Calculations on the reaction Hf(NMe2)4 → C8H23HfN4* + H* (by C-H scission; Hf(NMe2)4 = tetrakis(dimethylamido)hafnium) at a full inhibitor layer of imidazole (bound by imidazole → C3H3N2* + ½ H2; 6.1 per nm²) on bare W(110) slab (1.48 nm² surface unit cell, gas-phase pressure of 10 Pa) with transition-state theory on optB88-vdW//r²SCAN+rVV10 (remark: not checked against measurements; from a constrained structure, not a true saddle; the inhibitors move aside, over an unknown barrier; with estimated vibrations) yield a log10 of the rate constant of the reaction from the adsorbed state in s⁻¹ (250 °C) of -20.8.
With optB88-vdW//r²SCAN+rVV10, we obtain for H2 adsorbed on wurtzite CoO(0001) with 5.7 bridging OH per nm² (a model of cobalt's native oxide), carrying the product of Ru(EtCp)2 → C14H17Ru* + H* (by C-H scission, and then H2O leaves to the gas, taking the surface's OH with it) (1.40 nm² periodic slab model) (remark: not checked against measurements; the precursor's own reaction is doubtful; this method nearly closes the oxide's gap) a molecular adsorption energy (negative if bound) of -0.13 eV.
Calculations on the reaction Ru(cymene)(chd·H)* + H2 → RuH(cymene)* + chd·H2 on amorphous SiO<sub>2</sub> with 4.1 OH per nm², functionalized through O-H* + Ru(cymene)(chd) → O-Ru(cymene)(chd·H)*, chd = cyclohexadiene (1.45 nm² surface unit cell, gas-phase pressure of 10 Pa) with transition-state theory on r²SCAN+rVV10 (remark: not checked against measurements; a higher saddle may lie on the way; a lower path may exist; a structure isn't fully relaxed; one patch of a glass that a learned potential made; the precursor's own reaction is doubtful; the slab has a lower form; with estimated vibrations) yield a log10 of the prefactor of the reaction from the adsorbed state in s⁻¹ (250 °C) of 9.8 and a log10 of the rate constant of the reaction from the adsorbed state in s⁻¹ (250 °C) of -2.9.
Calculations on MoO2Cl2 adsorbed on a full inhibitor layer of 3-hexyne (bound by hexyne + H* → C6H11*; 2.5 per nm²), less one molecule per cell, on OH-terminated amorphous HfO<sub>2</sub> (6.7 OH nm⁻²) (1.19 nm² periodic slab model) with r²SCAN+rVV10 (remark: not checked against measurements; includes a rearrangement of the surface; one patch of a glass that a learned potential made) yield a molecular adsorption energy (negative if bound) of -0.96 eV.
Calculations on the reaction [C7H5O2]* + Ru(tmm)(CO)3 → [C7H5O2]Ru(tmm)(CO)2* + CO (Ru(tmm)(CO)3 = tricarbonyl(trimethylenemethane)ruthenium) at a full inhibitor layer of benzoic acid (bound by PhCOOH → C7H5O2* + ½ H2; 1.9 per nm²) on bare Ru(0001) slab (1.57 nm² periodic slab model) with r²SCAN+rVV10 (remark: an unconfirmed saddle) yield a Bader charge of the reacting O atom at the transition state of -1.17 e, a Bader charge of the reacting Ru atom at the transition state of 0.86 e and a Bader charge of the reacting C atom at the transition state of 1.15 e.
With optB88-vdW//r²SCAN+rVV10, we obtain for the reaction N-H* + Cu(hfac)2 → N-Cu(hfac)* + Hhfac (Cu(hfac)2 = bis(hexafluoroacetylacetonato)copper) on amorphous Si<sub>3</sub>N<sub>4</sub> with surface densities of 4.3 NH<sub>2</sub> and 4.3 NH per nm² (2.33 nm² periodic slab model) (remark: r2SCAN+rVV10 missed its lab check on barriers; a lower, reacted state exists; an unconfirmed saddle; its edge-sharing tetrahedra may be unusually reactive; one patch of a glass that a learned potential made; the saddle may be that of another motion; the slab has a lower form) an activation barrier (from the adsorbed state) of 1.14 eV.
Calculations on the reaction Ru(chd)(CO)3 → Ru(CO)3* + chd* (Ru(chd)(CO)3 = tricarbonyl(1,3-cyclohexadiene)ruthenium) at a full inhibitor layer of butanethiol (bound by BuSH → C4H9S* + ½ H2; 6.1 per nm²) on bare Cu(111) slab (1.48 nm² periodic slab model) with rev-vdW-DF2//r²SCAN+rVV10 (remark: not checked against measurements; a surface atom is drawn up, over an unknown barrier; its electronic state is in doubt; the top may be a constrained point on the way into the layer) yield a transition-state energy (relative to the separated reactants) of 3.26 eV and a shift of the transition-state energy by the inhibitor (inhibited less uninhibited surface, each at its best site) of 3.78 eV.
Calculations on the reaction Ru(cymene)(chd) → Ru(cymene)* + chd* (Ru(cymene)(chd) = (1,3-cyclohexadiene)(p-cymene)ruthenium) at a full inhibitor layer of bis(dimethylamino)dimethylsilane (bound by SiMe2(NMe2)2 → SiC4H12N* + C2H6N*; 1.1 per nm²) on bare TiN(100) surface (1.78 nm² periodic slab model) with rev-vdW-DF2//r²SCAN+rVV10 (remark: not checked against measurements; an unconfirmed saddle; other bonds change too) yield a transition-state energy (relative to the separated reactants) of 1.69 eV and an activation barrier (from the adsorbed state) of 2.39 eV.
With transition-state theory on r²SCAN+rVV10, we obtain for the reaction Ru(EtCp)2 → Ru(EtCp)* + EtCp* (Ru(EtCp)2 = bis(ethylcyclopentadienyl)ruthenium) on Al<sub>2</sub>O<sub>3</sub> (amorphous, 7.2 surface F per nm²) (1.11 nm² surface unit cell, gas-phase pressure of 10 Pa) (remark: this method missed its lab check on sticking probabilities; an unconfirmed saddle; crowded by its periodic images; one patch of a glass that a learned potential made; the saddle may be that of another motion; the slab has a lower form; with estimated vibrations) a Arrhenius activation energy of the reaction from the adsorbed state (250 °C) of 3.57 eV, a log10 of the prefactor of the reaction from the adsorbed state in s⁻¹ (250 °C) of 12.9, a log10 of the rate constant of the reaction from the adsorbed state in s⁻¹ (250 °C) of -21.5, a log10 of the reverse rate constant in s⁻¹ (250 °C) of 8.7 and a log10 of the forward rate per site in s⁻¹, ignoring the reverse reaction (250 °C) of -23.9.
With transition-state theory on rev-vdW-DF2//r²SCAN+rVV10, we obtain for the reaction RuCpEt(CO)2 → Ru(C5H5)Et(CO)* + CO* (RuCpEt(CO)2 = dicarbonyl(cyclopentadienyl)(ethyl)ruthenium) on bare Co(0001) slab (0.84 nm² surface unit cell, gas-phase pressure of 10 Pa) (remark: this method missed its lab check on sticking probabilities) a log10 of the rate constant of the reaction from the adsorbed state in s⁻¹ (250 °C) of 12.2.
Calculations on the reaction Ru(cymene)* + H2 → Ru(H2)* + cymene on amorphous MoO3 with 4.1 OH per nm² (a model of molybdenum's native oxide), carrying the product of Ru(cymene)(chd) → Ru(cymene)* + chd (1.46 nm² surface unit cell, gas-phase pressure of 10 Pa) with transition-state theory on rev-vdW-DF2//r²SCAN+rVV10 (remark: not checked against measurements; a lower path may exist; from a constrained structure, not a true saddle; one patch of a glass that a learned potential made; the precursor's own reaction is doubtful; with estimated vibrations) yield a log10 of the reaction probability per collision (250 °C) of -12.3.
With rev-vdW-DF2//r²SCAN+rVV10, we obtain for the reaction O-H* + MoCl5 → O-MoCl4* + HCl at a full inhibitor layer of acetic acid (bound by AcOH + OH* → C2H3O2* + H2O; 3.4 per nm²) on amorphous WO3 with 4.1 OH per nm² (a model of tungsten's native oxide) (1.46 nm² cell) (remark: not checked against measurements; a product has no bond to the surface, and might desorb; a surface atom is drawn up, over an unknown barrier; may be too low, as electrons probably enter the slab's coarsely sampled conduction band; one patch of a glass that a learned potential made) a reaction energy (from the separated reactants to the adsorbed products) of -0.73 eV and a reaction energy (from the separated reactants to the separated products) of -0.38 eV.
With transition-state theory on r²SCAN+rVV10, we obtain for the reaction Hf(NMe2)4 → Hf(NMe2)3* + NMe2* (Hf(NMe2)4 = tetrakis(dimethylamido)hafnium) at a full inhibitor layer of butanethiol (bound by BuSH → C4H9S* + ½ H2; 7.0 per nm²), less one molecule per cell, on bare Rh(111) slab (0.99 nm² surface unit cell, gas-phase pressure of 10 Pa) (remark: not checked against measurements; a surface atom is drawn up, over an unknown barrier; from a constrained structure, not a true saddle; r2SCAN+rVV10's magnetism here may be an artefact; the final products' energy is unknown; the reference layer relaxed to a lower form; with estimated vibrations) a log10 of the net rate per site in s⁻¹, ignoring competing reactions (150 °C) of -69.7, a log10 of the net rate per site in s⁻¹, ignoring competing reactions (250 °C) of -57.7 and a log10 of the net rate per site in s⁻¹, ignoring competing reactions (350 °C) of -49.5.
Calculations on the reaction Mo(PhEt)* + H2 → Mo(H2)* + PhEt (with the co-reactant's H-H bond parted) on AlN(0001), with NH2 on three in four of the top Al atoms and NH3 on the rest, carrying the product of Mo(PhEt)2 → Mo(PhEt)* + PhEt (1.00 nm² cell) with r²SCAN+rVV10 (remark: not checked against measurements; a lower path may exist; from a constrained structure, not a true saddle; its electronic state is in doubt; the polar slab has an unscreened field; the precursor's own reaction is doubtful) yield an activation barrier (from the adsorbed state) of 0.76 eV and a transition-state energy (relative to the separated reactants) of 0.68 eV.
With transition-state theory on rev-vdW-DF2//r²SCAN+rVV10 (no better than guessing on published processes), we obtain for the initial uptake of bis(ethylcyclopentadienyl)ruthenium with no inhibitor on bare NiSi(010), in the setting Pnma, whose b is the shortest axis versus methylated amorphous SiO2 (a model of SiOCH), with 2.8 Si-CH3 and 1.4 OH per nm² (precursor at 10 Pa) (remark: this method missed its lab check on sticking probabilities; first steps on ideal surfaces, not a film's selectivity; one patch of a glass that a learned potential made; the slab has a lower form; the slab may have a lower form; this approach missed its lab check on selectivity; uptake on NiSi(010) may be too high; uptake on SiOCH may be too high) a log10 of the uptake rate on NiSi(010) over that on SiOCH (250 °C) of 17.8 and a log10 of the uptake rate on NiSi(010) over that on SiOCH (350 °C) of 15.0.
Calculations on the reaction N-H* + MoOCl4 → N-MoOCl3* + HCl on (2×1)-reconstructed Si(100) with each dimer capped by one NH<sub>2</sub> and one H (NH<sub>2</sub> groups all on the same side of the row) (1.18 nm² surface unit cell, gas-phase pressure of 10 Pa) with transition-state theory on rev-vdW-DF2//r²SCAN+rVV10 (remark: this method missed its lab check on sticking probabilities; an electron probably moves on adsorption; the path was followed in a higher electronic state) yield a Arrhenius activation energy of the reaction from the adsorbed state (250 °C) of 0.52 eV and a log10 of the rate constant of the reaction from the adsorbed state in s⁻¹ (250 °C) of 6.3.
With transition-state theory on HSE06-D3(BJ)//r²SCAN+rVV10, we obtain for the reaction Mo(cht)(CO)2* + H2 → MoH(CO)2(cht·H)* on Cu2O(100) with 5.6 bridging OH per nm² (a model of copper's native oxide), carrying the product of Mo(cht)(CO)3 → Mo(cht)(CO)2* + CO (1.43 nm² surface unit cell, gas-phase pressure of 10 Pa) (remark: not checked against measurements; the product can fall back, so it assumes a further step that takes 1 s; the reference surface relaxed to a lower form; with estimated vibrations) a log10 of the net rate per site in s⁻¹, ignoring competing reactions (150 °C) of -16.1, a log10 of the net rate per site in s⁻¹, ignoring competing reactions (250 °C) of -15.0, a log10 of the net rate per site in s⁻¹, ignoring competing reactions (350 °C) of -14.2 and a log10 of the net rate per site in s⁻¹, ignoring competing reactions (450 °C) of -13.6.
Calculations on the reaction O-H* + Ru(tmm)(CO)3 → O-Ru(CO)3(tmm·H)* (Ru(tmm)(CO)3 = tricarbonyl(trimethylenemethane)ruthenium) at a full inhibitor layer of acetylacetone (enol) (bound by Hacac + OH* → C5H7O2* + H2O; 2.5 per nm²), less one molecule per cell, on amorphous RuO<sub>2</sub> film on Ru(0001) bearing 3.8 OH/nm² (model of the native oxide on Ru) (1.57 nm² periodic slab model) with r²SCAN+rVV10 (remark: not checked against measurements; from a constrained structure, not a true saddle; one patch of a glass that a learned potential made; the true top may be higher) yield a transition-state energy (relative to the separated reactants) of 0.31 eV and a shift of the transition-state energy by the inhibitor (inhibited less uninhibited surface, each at its best site) of 0.40 eV.
With transition-state theory on HSE06-D3(BJ)//r²SCAN+rVV10, we obtain for the reaction Mo(NtBu)2(NMe2)* + H2 → MoH(NtBu)(NHtBu)(NMe2)* on hydroxylated monoclinic ZrO2(-111), with 4.5 bridging OH per nm², carrying the product of O-H* + Mo(NtBu)2(NMe2)2 → O-Mo(NtBu)2(NMe2)* + HNMe2 (1.33 nm² surface unit cell, gas-phase pressure of 10 Pa) (remark: not checked against measurements; with estimated vibrations) a log10 of the rate constant of the reaction from the adsorbed state in s⁻¹ (250 °C) of -5.8.
With transition-state theory on optB88-vdW//r²SCAN+rVV10, we obtain for the reaction Hf(NMe2)4 → C8H23HfN4* + H* (by C-H scission; Hf(NMe2)4 = tetrakis(dimethylamido)hafnium) at a full inhibitor layer of aniline (bound by aniline → C6H6N* + H*; 3.6 per nm²), less one molecule per cell, on clean CoSi<sub>2</sub>(111) terminated by a Si-Co-Si trilayer (1.10 nm² surface unit cell, gas-phase pressure of 10 Pa) (remark: not checked against measurements; an unconfirmed saddle; with estimated vibrations) a log10 of the rate constant of the reaction from the adsorbed state in s⁻¹ (250 °C) of -3.6.
With rev-vdW-DF2//r²SCAN+rVV10, we obtain for the reaction Ru(cymene)(chd) → Ru(chd)* + cymene* (Ru(cymene)(chd) = (1,3-cyclohexadiene)(p-cymene)ruthenium) on bare Pt(111) slab (1.07 nm² periodic slab model) (remark: r2SCAN+rVV10 missed its lab check on barriers; crowded by its periodic images; from a constrained structure, not a true saddle; its electronic state is in doubt; the adsorbed molecule has a nearly broken bond) an activation barrier (from the adsorbed state) of 0.63 eV.
With transition-state theory on r²SCAN+rVV10 (no better than guessing on published processes), we obtain for the initial uptake of RuO4 with no inhibitor on clean Ru(0001) surface versus an a-InGaZnO<sub>4</sub> surface with 6.9 OH groups per nm² (precursor gas at 10 Pa) (remark: this method missed its lab check on sticking probabilities; first steps on ideal surfaces, not a film's selectivity; one patch of a glass that a learned potential made; the limits are for a further step that takes 1 s or no time; the slab has a lower form; this approach missed its lab check on selectivity; uptake on Ru(0001) may be too high) a lower limit of log10 of the uptake rate on Ru(0001) over that on InGaZnO4 (150 °C) of 7.8, a lower limit of log10 of the uptake rate on Ru(0001) over that on InGaZnO4 (250 °C) of 7.1, a lower limit of log10 of the uptake rate on Ru(0001) over that on InGaZnO4 (350 °C) of 6.5, a upper limit of log10 of the uptake rate on Ru(0001) over that on InGaZnO4 (150 °C) of 11.9, a upper limit of log10 of the uptake rate on Ru(0001) over that on InGaZnO4 (250 °C) of 10.8 and a upper limit of log10 of the uptake rate on Ru(0001) over that on InGaZnO4 (350 °C) of 11.5.
With optB88-vdW//r²SCAN+rVV10, we obtain for Mo(CO)6 adsorbed on a full inhibitor layer of octylphosphonic acid (bound by OctPO3H2 → PC8H18O3* + ½ H2; 5.9 per nm²), less one molecule per cell, on bare Mo(110) slab (1.54 nm² periodic slab model) (remark: not checked against measurements; the reference layer relaxed to a lower form) a molecular adsorption energy (negative if bound) of -0.78 eV.
With optB88-vdW//r²SCAN+rVV10, we obtain for H2 adsorbed on amorphous Ta<sub>2</sub>O<sub>5</sub> (4.7 OH per nm²) after chemisorption of molybdenocene dihydride (MoCp2H2) as O-MoH(C<sub>5</sub>H<sub>5</sub>)<sub>2</sub>* at O-H* sites with release of H<sub>2</sub> (1.27 nm² periodic slab model) (remark: not checked against measurements; one patch of a glass that a learned potential made; the precursor's own reaction is doubtful; the slab has a lower form) a molecular adsorption energy (negative if bound) of -0.09 eV.